Calculated properties

otherwise hydrogen-covered silicon (110) surface, reaction SiH3CH3(g) → SiH2CH3* + H* (dissociative adsorption) at two top atoms that face each other across a trough (bare Si and bare Si), 1.25 nm² cell by r2SCAN+rVV10 (remark: this method missed its lab check on barriers) → activation barrier (from the adsorbed state) 0.05 eV, transition-state energy (relative to the separated reactants) -0.20 eV, reverse barrier 2.21 eV, overall barrier (largest rise from any state to a later one) 0.05 eV
amorphous SiO2 with a surface OH density of 4.1 nm⁻², reaction O-H* + O-Zr(OH)3* → (O)2Zr(OH)2* + H2O (condensation; following O-H* + ZrCl4 → O-ZrCl3* + HCl and then O-ZrCl3* + H2O → O-ZrCl2(OH)* + HCl and then O-ZrCl2(OH)* + H2O → O-ZrCl(OH)2* + HCl and then O-ZrCl(OH)2* + H2O → O-Zr(OH)3* + HCl; the grafted Zr is bonded to one O and one OH of the surface), 1.45 nm² cell by HSE06-D3(BJ)//r2SCAN+rVV10 (remark: not checked against measurements; may be largely strain; one patch of a glass that a learned potential made) → activation barrier 0.47 eV, reverse barrier (from the adsorbed products) 0.44 eV, overall barrier (largest rise from any state to a later one, desorption included) 0.47 eV
H/Ge(111) at a coverage of one H on every top-layer Ge atom, etch step (*Ge)3Ge(NH2) + H2O(g) → (*Ge)2Ge(NH2)(OH) + *GeH (H2O breaking the Ge-Ge back bond), 1.25 nm² cell by HSE06-D3(BJ)//r2SCAN+rVV10 with a ωB97M-V cluster correction (remark: r2SCAN+rVV10 missed its lab check on barriers) → activation barrier (from the adsorbed state) 2.30 eV, transition-state energy (relative to the separated reactants) 1.99 eV, reverse barrier 1.22 eV